First-principles data

| compound | space group | functional | remark | result |
|---|---|---|---|---|
| monoclinic Fe$_7$Mn$_6$ | C2/m, No. 12 | r2SCAN | - | maximum local moment m$_{max}$ 3.53 μ_B; μ_0M_s 1.56 T; abs(P(E$_F$)) 4 %; ferromagnetic stabilization energy relative to the lowest competing magnetic order -82 meV per magnetic atom |
| tetragonal Mn$_3$Ni$_{34}$O$_{40}$ | I4/mmm, No. 139 | r2SCAN+U | - | maximum local moment m$_{max}$ 2.66 μ_B; μ_0M_s 0.05 T; ferromagnetic stabilization energy relative to the lowest competing magnetic order -96 meV per magnetic atom |
| triclinic Na$_4$Fe(As$_3$O$_9$)$_2$·4H$_2$O | P$\bar{1}$, No. 2 | r2SCAN+U | the magnetic order is undecided | maximum local moment m$_{max}$ 3.47 μ_B; μ_0M_s 0.10 T; ferromagnetic stabilization energy relative to the lowest competing magnetic order 0.0 meV per magnetic atom |
| tetragonal TiOF | P4/mmm, No. 123 | r2SCAN | the magnetic order is undecided | maximum local moment m$_{max}$ 0.22 μ_B; μ_0M_s 0.00 T; abs(P(E$_F$)) 0.00 %; ferromagnetic stabilization energy relative to the lowest competing magnetic order -2 meV per magnetic atom |
| orthorhombic RuNi$_2$ | Immm, No. 71 | r2SCAN | - | maximum local moment m$_{max}$ 0.87 μ_B; μ_0M_s 0.68 T; abs(P(E$_F$)) 14 %; ferromagnetic stabilization energy relative to the lowest competing magnetic order 24 meV per magnetic atom |
| trigonal VMg$_2$O$_3$ | P$\bar{3}$m1, No. 164 | r2SCAN | - | maximum local moment m$_{max}$ 2.09 μ_B; μ_0M_s 0.00 T; ferromagnetic stabilization energy relative to the lowest competing magnetic order -357 meV per magnetic atom |
| Mn3Al4 | I4/mmm | revTPSS | the magnetic order is undecided | maximum local moment m$_{max}$ 0.99 μ_B; μ_0M_s 0.07 T; abs(P(E$_F$)) 31 %; ferromagnetic stabilization energy relative to the lowest competing magnetic order 4 meV per magnetic atom |
| hexagonal Ga$_3$Y$_5$ | P6$_3$/mcm, No. 193 | r2SCAN | - | maximum local moment m$_{max}$ 0.08 μ_B; μ_0M_s 0.05 T; abs(P(E$_F$)) 0.00 % |
| rhombohedral Sr$_2$Fe$_3$SbP$_6$O$_{24}$ | R3, No. 146 | r2SCAN+U+rVV10 | - | maximum local moment m$_{max}$ 4.07 μ_B; μ_0M_s 0.13 T; ferromagnetic stabilization energy relative to the lowest competing magnetic order -10 meV per magnetic atom |
| mcbirneyite (V$_2$Cu$_3$O$_8$) | - | r2SCAN+U | - | maximum local moment m$_{max}$ 0.72 μ_B; μ_0M_s 0.00 T; ferromagnetic stabilization energy relative to the lowest competing magnetic order -5 meV per magnetic atom |
| monoclinic Fe$_6$BP | P2$_1$/m, No. 11 | r2SCAN | - | maximum local moment m$_{max}$ 2.72 μ_B; μ_0M_s 1.92 T; abs(P(E$_F$)) 39 %; ferromagnetic stabilization energy relative to the lowest competing magnetic order 48 meV per magnetic atom |
| triclinic Gd$_2$Ge$_2$O$_7$ | P1, No. 1 | r2SCAN | the magnetic order is undecided | maximum local moment m$_{max}$ 6.88 μ_B; μ_0M_s 0.00 T; ferromagnetic stabilization energy relative to the lowest competing magnetic order -1 meV per magnetic atom |
| Ti5Te4 | I4/m | r2SCAN | - | maximum local moment m$_{max}$ 1.19 μ_B; μ_0M_s 0.00 T; abs(P(E$_F$)) 0.00 %; ferromagnetic stabilization energy relative to the lowest competing magnetic order -52 meV per magnetic atom |
| triclinic V$_2$Ag$_2$O$_7$ | P$\bar{1}$, No. 2 | r2SCAN+U | - | maximum local moment m$_{max}$ 0.41 μ_B; μ_0M_s 0.00 T; ferromagnetic stabilization energy relative to the lowest competing magnetic order -36 meV per magnetic atom |
| triclinic SrCaCrP$_2$O$_8$ | P$\bar{1}$, No. 2 | r2SCAN+U | - | maximum local moment m$_{max}$ 2.99 μ_B; μ_0M_s 0.00 T; ferromagnetic stabilization energy relative to the lowest competing magnetic order -55 meV per magnetic atom |
| ZrVAs | Pnma | r2SCAN | - | maximum local moment m$_{max}$ 1.12 μ_B; μ_0M_s 0.00 T; abs(P(E$_F$)) 0.00 %; ferromagnetic stabilization energy relative to the lowest competing magnetic order -18 meV per magnetic atom |